DFT results

r2SCAN predicts that tetragonal GdCo4Sn6 (I-42m) has a maximum local moment m_max of 7.12 Bohr magnetons, a μ_0M_s of 0.50 T, an absolute DOS spin polarization at EF of 5 % and an E(lowest non-FM order) − E(FM) of 46 meV per magnetic atom.